First-principles data

[DD-PBE0] Cl_O defect in amorphous InGaZnO4, fourfold O site in the pristine host, with Ga at 1.92 Å and Zn at 1.94, 1.99 and 2.06 Å (remark: a learned potential made the glass; not checked against measurements; one site in one model): E_CBM - E(+1/−1) = -0.80 eV
[rev-vdW-DF2] SiO2(101) (α-cristobalite, 4.9 single silanols/nm²), band of the Si-O stretch of OH bonded to Si (mixed with the bend of OH bonded to Si; motion of the slab's own bonds; the lower in wavenumber of 2 such; one mode per cell) at the reacting site after the step Hf-O-H* + ZrCl4 → Hf-O-ZrCl3* + HCl (earlier: HfCl4 binds at O-H and loses Cl as HCl, then H2O replaces the grafted group's Cl with OH, releasing HCl (three times)), cell area 1.6 nm² (remark: not checked against measurements; the product may have lower forms): infrared band strength per cell for out-of-plane polarisation = 15 km/mol